* ordered IrGe0.25Si0.75 (space group Pm): r2SCAN (remark: doubtful: it includes the strain energy of another functional's geometry) ΔE_f -0.63 eV/atom
* ScGe2SbSe5 (space group P3m1): vdW-DF ΔE_f -0.69 eV/atom
* Co2Ni (space group I4/mcm): LDA (remark: doubtful: it includes the strain energy of another functional's geometry) ΔE_f 0.28 eV/atom
* Cs6Cl5Br (space group Cmmm): PET-OMAD-S (machine-learned potential) ΔE_f -1.98 eV/atom
* InGaAlP3 (space group P3m1): PBEsol ΔE_f -0.37 eV/atom
* In3P2As (space group Imm2): r2SCAN ΔE_f -0.37 eV/atom
* RuO2 (space group P42/mnm): WC (remark: doubtful: it includes the strain energy of another functional's geometry) ΔE_f -1.11 eV/atom [observed: formation enthalpy = -306 kJ/mol (tetragonal, 298 K)]
* Sr4MgTi3O10 (space group Cm): MACE-MPA-0 (machine-learned potential) ΔE_f -3.01 eV/atom
* RhCuAl2 (space group P4/mmm): PBE ΔE_f -0.63 eV/atom
* Ba2ZrPbO6 (space group P4/mmm): LAK (remark: doubtful: it includes the strain energy of another functional's geometry) ΔE_f -2.74 eV/atom
* InCuO (space group Cmme): LDA (remark: doubtful: it includes the strain energy of another functional's geometry) ΔE_f -0.59 eV/atom
* In3Na5O4 (space group C2/m): TPSS (remark: doubtful: it includes the strain energy of another functional's geometry) ΔE_f -0.87 eV/atom